r²SCAN predicts that the (10-10) surface of La2Pd6Al in P-3m1 (19.8 Å film) has a ⟨dNN⟩ of 2.582 Å, a film thickness t from the outermost nuclear positions of 18.24 Å and a minimum distance between any two atoms of 2.431 Å. optB88-vdW predicts that ordered In0.5Al0.5S in C2 (remark: doubtful: it includes the strain energy of another functional's geometry) has a formation enthalpy of -0.98 eV/atom. r²SCAN predicts that the (1 1 0) facet of Pd2RuHf3 in P4/mmm (thickness t = 4.5 Å) has a ⟨dNN⟩ of 2.627 Å, a film thickness t from the outermost nuclear positions of 2.289 Å and a minimum distance between any two atoms of 2.601 Å. PBEsol+DMFT predicts that a 2D sheet of RuI3 (ruthenium(III) iodide) in P-31m (1-layer-thick film) has a largest long-lived d-shell local moment in the paramagnetic state of 0.721 μB, a maximum short-time (τ = 0) d-shell moment of 1.490 μB and an effective mass enhancement of 2.000. r²SCAN predicts that the (1 0 1) facet of SnGaPt2Ca in P4/nmm (thickness t = 7.9 Å) has an electronic density of states near the Fermi level (within about 0.2 eV) of 0.471 states/eV per atom. GGA-PBEsol predicts that the (11-20) facet of ZnAg2La in R-3m (thickness t = 11.4 Å) has a workfunction of 3.71 eV. HSE gives the (1 0 0) facet of AlGa3Sc2N6 in C2/m (thickness t = 9.1 Å) a ⟨dNN⟩ of 2.021 Å, a film thickness t from the outermost nuclear positions of 7.473 Å and a minimum distance between any two atoms of 1.965 Å. GGA-PBEsol predicts that the (1 0 0) facet of Al4Ni3Ti in I4/mmm (thickness t = 7.7 Å) has a surface energy σ of 1.89 J/m^2. DFT-LDA gives HfZr3Ir4Sb4 in P-42m a formation enthalpy of -0.70 eV/atom. vdW-DF3-opt1 predicts that CuSrGe in I41md has an electronic density of states near the Fermi level (within about 0.2 eV) of 0.481 states/eV per atom. HSE gives the (1 1 0) facet of GaO (gallium monoxide) in Imm2 (thickness t = 11.5 Å) (remark: doubtful) a workfunction of 5.12 eV. SevenNet-0 (machine-learned potential) gives IrCs4O4 in C2/m an atomic volume of 26.5 Å^3/atom.